First-principles data

Within r²SCAN+U, sodium nickel osmium oxide (Na3NiOs2O9) [P-3m1] is found to have an Os–O nearest-neighbor distance of 1.83 Å, a Ni–O nearest-neighbor distance of 2.00 Å and a Na–O nearest-neighbor distance of 2.68 Å.
Within DFT-r2SCAN, niobium vanadium telluride (Nb2VTe4) [C2/m] is found to have a V–Te nearest-neighbor distance of 2.74 Å and a Nb–Te nearest-neighbor distance of 2.76 Å.
Within r²SCAN+rVV10, Cs4AuICl2 [I4/mmm] is found to have a Cs–Au nearest-neighbor distance of 3.46 Å, a Cs–Cl nearest-neighbor distance of 3.59 Å and a Cs–I nearest-neighbor distance of 3.61 Å.
C10H19Cl2N5O2 [P-1] was studied in r²SCAN+rVV10, where its H–N nearest-neighbor distance equals 1.02 Å, its C–H nearest-neighbor distance equals 1.08 Å, its C–O nearest-neighbor distance equals 1.23 Å, its smallest carbon–carbon separation d_min equals 1.37 Å and its H–Cl nearest-neighbor distance equals 2.08 Å.
HfNb5Mo4 [P4/mmm] was studied in DFT-r2SCAN, where its Nb–Mo nearest-neighbor distance equals 2.74 Å and its Hf–Nb nearest-neighbor distance equals 2.99 Å.
AgNb3Se6 [P63/mcm] was studied in DFT-r2SCAN, where its Nb–Se nearest-neighbor distance equals 2.60 Å and its Ag–Se nearest-neighbor distance equals 2.79 Å.
Within r²SCAN+U, Li4Mn3Ti3Sn2O16 [Cm] is found to have a Li–O nearest-neighbor distance of 1.80 Å, a Ti–O nearest-neighbor distance of 1.92 Å, a Mn–O nearest-neighbor distance of 1.93 Å and a Sn–O nearest-neighbor distance of 2.03 Å.
La2Pd6Ga intermetallic [R-3m] was studied in DFT-r2SCAN, where its Pd–Ga nearest-neighbor distance equals 2.49 Å and its La–Pd nearest-neighbor distance equals 2.97 Å.
Within DFT-r2SCAN, SrPt3P [Cmcm] is found to have a Pt–P nearest-neighbor distance of 2.24 Å and a Sr–Pt nearest-neighbor distance of 2.94 Å.
FrK2Ga9 intermetallic [I-4m2] was studied in DFT-r2SCAN, where its smallest gallium–gallium separation d_min equals 2.44 Å, its Fr–Ga nearest-neighbor distance equals 3.66 Å and its K–Ga nearest-neighbor distance equals 3.67 Å.
Ta3NbPt intermetallic [P21/m] was studied in DFT-r2SCAN, where its Ta–Pt nearest-neighbor distance equals 2.77 Å and its Ta–Nb nearest-neighbor distance equals 2.82 Å.
C12H10BrNO [P-1] was studied in r²SCAN+rVV10, where its C–H nearest-neighbor distance equals 1.08 Å, its C–N nearest-neighbor distance equals 1.16 Å, its C–O nearest-neighbor distance equals 1.22 Å, its smallest carbon–carbon separation d_min equals 1.35 Å and its C–Br nearest-neighbor distance equals 1.98 Å.
CeYb(PO4)2 [C2] was studied in r²SCAN+U, where its P–O nearest-neighbor distance equals 1.53 Å, its Yb–O nearest-neighbor distance equals 2.33 Å and its Ce–O nearest-neighbor distance equals 2.44 Å.
Within DFT-r2SCAN, lanthanum nickel germanide (LaNi9Ge4) [I4/mcm] is found to have a Ni–Ge nearest-neighbor distance of 2.37 Å, a smallest nickel–nickel separation d_min of 2.39 Å and a La–Ni nearest-neighbor distance of 3.24 Å.
Within r²SCAN+rVV10, lead cadmium indium chloride (PbCdIn2Cl6) [P4mm] is found to have a Cd–Cl nearest-neighbor distance of 2.46 Å, a Pb–Cl nearest-neighbor distance of 2.78 Å and an In–Cl nearest-neighbor distance of 3.18 Å.
Within r²SCAN+rVV10, C10H7ClN4 [P-1] is found to have a C–H nearest-neighbor distance of 1.08 Å, a C–N nearest-neighbor distance of 1.30 Å, a smallest nitrogen–nitrogen separation d_min of 1.36 Å, a smallest carbon–carbon separation d_min of 1.38 Å and a C–Cl nearest-neighbor distance of 1.82 Å.
Within DFT-r2SCAN, strontium calcium titanium oxide (SrCa2Ti2O7) [P42/mnm] is found to have a Ti–O nearest-neighbor distance of 1.91 Å, a Ca–O nearest-neighbor distance of 2.26 Å and a Sr–O nearest-neighbor distance of 2.58 Å.
strontium actinium sulfide (SrAc2S4) [I-42d] was studied in r²SCAN+rVV10, where its Ac–S nearest-neighbor distance equals 3.01 Å and its Sr–S nearest-neighbor distance equals 3.03 Å.
BaAg2Sn2 intermetallic [I4/mmm] was studied in DFT-r2SCAN, where its smallest silver–silver separation d_min equals 2.79 Å, its Ag–Sn nearest-neighbor distance equals 2.86 Å and its Ba–Ag nearest-neighbor distance equals 3.68 Å.
Rb2IrCl2F4 [C2/m] was studied in DFT-r2SCAN, where its Ir–F nearest-neighbor distance equals 1.94 Å, its Ir–Cl nearest-neighbor distance equals 2.34 Å and its Rb–F nearest-neighbor distance equals 2.91 Å.
Within DFT-r2SCAN, samarium iridium germanide (SmIr2Ge2) [P4/nmm] is found to have an Ir–Ge nearest-neighbor distance of 2.42 Å and a Sm–Ir nearest-neighbor distance of 3.22 Å.
NiPd3Sb8 [R-3] was studied in DFT-r2SCAN, where its Ni–Sb nearest-neighbor distance equals 2.60 Å and its Pd–Sb nearest-neighbor distance equals 2.67 Å.
Within DFT-r2SCAN, YbAuSn intermetallic [Imm2] is found to have an Au–Sn nearest-neighbor distance of 2.73 Å, an Yb–Au nearest-neighbor distance of 3.11 Å and an Yb–Sn nearest-neighbor distance of 3.11 Å.
MgAu2F8 [I-4] was studied in DFT-r2SCAN, where its Au–F nearest-neighbor distance equals 1.90 Å and its Mg–F nearest-neighbor distance equals 1.94 Å.